According to DFT-r2SCAN, CsTlW2O8 (P-3m1) has a nearest neighbours (W–O) of 1.74 Å, a nearest neighbours (Tl–O) of 2.21 Å and a nearest neighbours (Cs–O) of 3.25 Å.